DFT results

r2SCAN gives Lu2Pd2In [P4/mbm] a cell parameter a of 7.635 Å and a cell length c of 3.566 Å.
DD-RSH-CAM predicts that As on Ge's site in rutile GeO2 [P42/mnm] (remark: a lower state may be missing; a further charge may be stable; this method missed its lab check) has a maximum stable charge state of 1 e and a lowest stable charge state of -1 e.
B3LYP-D4/C-PCM predicts that the aqueous-phase hydrolysis of the Ge-Si linkage by water in the GeH3-SiH3 cluster representing SiGe (in neat water with 3 additional explicit waters, direct route without adduct formation) (remark: this method missed its lab check; ωB97M-V's barriers for Ge and SiGe are far above those from measured etch rates) has a G(top) − G(bottom) at 25 °C for the two points that set the ωB97M-V barrier of 204.1 kJ mol⁻¹.
r2SCAN on r2SCAN+rVV10 geometries predicts that a free-standing (001) slab of polar orthorhombic (Pca21) Hf0.5Zr0.5O2 with 6 cation layers (c-axis polarization, Hf and Zr occupying alternate planes, 1×2 lateral cell, adsorbed OH⁻ on the positive face and H⁺ on the negative face, each at a coverage of 2 per 53 Å²) (remark: not checked against measurements) has a surface formation energy (mean of both faces, relative to the crystal and free H2O at 0 K) of 1.2 J/m², an E − E_ref (ref.: bulk monoclinic P21/c with isolated H2O at 0 K) of 382.2 meV per cation and a polymorph energy of the bulk from which the slab was cut, measured from the monoclinic (P21/c) bulk of 55.3 meV per cation.